Within r²SCAN+rVV10, Sr5Bi2Te2S6 (P-3m1) (at 600 K) is found to have a lattice thermal conductivity of 1.3 W/(m K), an isotopically pure lattice thermal conductivity of 1.3 W/(m K), a lattice thermal conductivity in 100 nm grains of 1.1 W/(m K), a lattice thermal diffusivity of 0.92 mm²/s, an isochoric heat capacity of 1.42 MJ/(m³ K) and a heat capacity weighted anharmonic linewidth percent of frequency of 3.7.